Al₄Bi₂O₉ in Pbam, No. 55 by G₀W₀@r2SCAN -> offset of the lowest direct bandgap above the fundamental bandgap in one-shot GW before excitonic corrections 0.00 eV
ZrSeS in P3m1, No. 156 by G₀W₀@r2SCAN -> offset of the lowest direct bandgap above the fundamental bandgap in one-shot GW before excitonic corrections 0.69 eV
MgGeAs₂ in I-42d, No. 122 by G₀W₀@r2SCAN -> offset of the lowest direct bandgap above the fundamental bandgap in one-shot GW before excitonic corrections 0.00 eV
ThTlF₅ in P2₁/c, No. 14 by G₀W₀@r2SCAN -> offset of the lowest direct bandgap above the fundamental bandgap in one-shot GW before excitonic corrections 0.02 eV
Sc₂GeTe₄ in C2/m, No. 12 by G₀W₀@r2SCAN -> offset of the lowest direct bandgap above the fundamental bandgap in one-shot GW before excitonic corrections 0.40 eV
Mg2AuTaO6 in P21/m by G₀W₀@r2SCAN -> offset of the lowest direct bandgap above the fundamental bandgap in one-shot GW before excitonic corrections 0.17 eV
Nd(OH)2F in P21/m by G₀W₀@r2SCAN (remark: 4f levels left out) -> offset of the lowest direct bandgap above the fundamental bandgap in one-shot GW before excitonic corrections 0.00 eV
Rh₂CaO₄ in Pnma, No. 62 by G₀W₀@r2SCAN -> offset of the lowest direct bandgap above the fundamental bandgap in one-shot GW before excitonic corrections 0.02 eV
GaScO₃ in C2/m, No. 12 by G₀W₀@r2SCAN -> offset of the lowest direct bandgap above the fundamental bandgap in one-shot GW before excitonic corrections 0.00 eV
Ca2Ti3O8 in C2/m by G₀W₀@r2SCAN -> offset of the lowest direct bandgap above the fundamental bandgap in one-shot GW before excitonic corrections 0.18 eV
NaGaO2 in Pna21 by G₀W₀@r2SCAN -> offset of the lowest direct bandgap above the fundamental bandgap in one-shot GW before excitonic corrections 0.00 eV
PbKBP₂O₈ in Cc, No. 9 by G₀W₀@r2SCAN -> offset of the lowest direct bandgap above the fundamental bandgap in one-shot GW before excitonic corrections 0.07 eV
LiGe₂N₃ in Cmc2₁, No. 36 by G₀W₀@r2SCAN -> offset of the lowest direct bandgap above the fundamental bandgap in one-shot GW before excitonic corrections 0.00 eV
mullite-type Ga₄Bi₂O₉ by G₀W₀@r2SCAN -> offset of the lowest direct bandgap above the fundamental bandgap in one-shot GW before excitonic corrections 0.03 eV
ScInN2 in Pmc21 by G₀W₀@r2SCAN -> offset of the lowest direct bandgap above the fundamental bandgap in one-shot GW before excitonic corrections 0.40 eV
Mg₂Ge₃O₈ in P4₃32, No. 212 by G₀W₀@r2SCAN -> offset of the lowest direct bandgap above the fundamental bandgap in one-shot GW before excitonic corrections 0.03 eV